Formula  Symmetry  System  Functional  Remark  Result
CrTaS4  Cmmm  -  SevenNet-l3i5 (machine-learned potential)  -  volume 18.6 Å³/atom
LiBaNiF6  P-31c  -  PBE+U  -  volume 15.0 Å³/atom
bismuth tantalate  I41/amd  -  PW91  -  formation energy -2.16 eV/atom
lithium metagermanate  Cmc21  biaxially strained by +1% in the (010) plane, cell otherwise fixed  GGA-PBE  -  lowest optical phonon at the zone centre (negative if imaginary) 149.7 cm⁻¹
MnTe2O6  P21/c  -  PBE+U  -  largest spin moment on one atom 3.100 μB
SnPbHf2O6  Amm2  +1% biaxial strain in the (010) plane  GGA-PBE  -  electron effective mass 0.36 m_e
AgCuAl  P3m1  at p = 9 GPa  r²SCAN  -  lattice constant a 2.751 Å; lattice constant c 6.327 Å; density 7.944 g/cm³; mean distance to the nearest neighbour 2.560 Å; shortest distance from Ag to its first shell of neighbours 2.686 Å; longest distance from Ag to its first shell of neighbours 2.751 Å
water  P42nm  +3.6% [001] uniaxial strain, lateral dimensions fixed  LDA  -  energy relative to the unstrained cell 1.054 meV/atom; uniaxial stress, positive in tension 2.096 GPa
AgCu5Sn2  Pm  -  PET-MAD-S 1.6 (machine-learned potential)  -  lowest optical phonon at the zone centre (negative if imaginary) 70.12 cm⁻¹
MgGeN2  R3m  -  LDA  doubtful  hole mass (harmonic mean over directions) 0.482 m_e
Sc3InN4  C2/m  at p = 6 GPa  GGA-PBEsol  -  calculated band gap 0.91 eV
Ni3Au  Pm-3m  -  r²SCAN  doubtful: it includes the strain energy of another functional's geometry  formation energy 0.11 eV/atom
PbGeCSi  P3m1  (0001) plane strained biaxially by -1.2%  GGA-PBEsol  -  volume 19.4 Å³/atom
WSTe  R3m  +1.5% [0001]/[1-100] shear strain  PET-OMAD-S+D3(BJ) (machine-learned potential)  -  energy relative to the unstrained cell 0.751 meV/atom; shear stress 0.835 GPa
SbO  Pm-3m  -  GGA-PBE  -  density 6.661 g/cm³; mean distance to the nearest neighbour 2.344 Å; lattice constant a 4.688 Å; mean distance from the Sb site to its 4 nearest neighbours 2.344 Å
Ge3C  P3m1  -  GGA-PBE  -  volume 17.7 Å³/atom